Q: What does RPBE//rev-vdW-DF2 give for the reaction CHNH* → CH* + NH* on Mo(321)?
A: The activation barrier from the adsorbed reactant is 0.70 eV.

Task: estimate the r²SCAN+rVV10//rev-vdW-DF2 result for the reaction Rh(C2H4)2(Cp)* → Rh(C2H4)(Cp)* + C2H4* on Rh(111) precovered with 1.3 (Cp) per nm² (slab cell with a surface area of 1.57 nm²) (remark: the same calculation in rev-vdW-DF2 missed its lab check on clean surfaces' barriers; the slab's lower magnetic state isn't used).
Answer: activation barrier from the adsorbed reactant 1.19 eV and energy of the transition state less that on the clean surface, both relative to the gas -0.06 eV

Task: estimate the optB88-vdW//rev-vdW-DF2 result for the reaction Ru(acac)3* → Ru(acac)2* + acac* on Ru(0001) precovered with 3.8 NH per nm² (1.59 nm² cell, acac: acetylacetonate) (remark: the same calculation in rev-vdW-DF2 missed its lab check on clean surfaces' barriers; the barrier may be too high, as the path starts above the reactants' lowest state; DFT didn't follow the whole path).
Answer: activation barrier from the adsorbed reactant 0.56 eV

Task: estimate the RPBE//rev-vdW-DF2 result for O3* → O2* + O* on Ir(111) with 9.7 × 10¹⁴ O atoms/cm² present beforehand (slab cell with a surface area of 1.03 nm²) (remark: the layer rearranges into a higher form than its reference, and a lower one may exist; it may split as it lands; the search may have missed a lower arrangement of the layer; the barrier may be too low, as DFT didn't follow the whole path).
Answer: activation barrier from the adsorbed reactant 0.01 eV

Task: estimate the rev-vdW-DF2 result for H loss from CHOH* to give COH* and H* on Si-terminated C49-TiSi2(021) (a axis shortest, b axis longest) (remark: this method missed its lab check).
Answer: activation barrier from the adsorbed reactant 0.82 eV